Simulation summary

* CdZn5SeTe5 [Cm], neutral Cd on the Zn site (Cd_Zn) (site 3 of 5), 36 atoms/cell: GGA-PBEsol mean outward shift of the defect site's first shell of neighbours 0.138 Å, largest shift of a host atom 0.173 Å
* In2Ga3P4As [Imm2], neutral P vacancy (V_P) (site 2 of 4), 30 atoms/cell: r²SCAN mean outward shift of the defect site's first shell of neighbours -0.294 Å, largest shift of a host atom 0.340 Å
* CdZn6Te7 [R3m], neutral Zn vacancy (V_Zn) (site 5 of 6), 42 atoms/cell: GGA-PBEsol mean outward shift of the defect site's first shell of neighbours -0.180 Å, largest shift of a host atom 0.218 Å
* Bi3SbSeTe5 [Cm], neutral Bi vacancy (site 1 of 3), 30-atom cell: r2SCAN+D3(BJ) mean outward shift of the defect site's first shell of neighbours -0.004 Å, largest shift of a host atom 0.566 Å